First-principles data

With r2SCAN, we obtain for LaSr2N2(0001) surface (R-3m) a specific surface energy of 0.4 J/m².
With r2SCAN+rVV10, we obtain for Li5PSe4Cl2(010) surface (Cm) a specific surface energy of 0.3 J/m².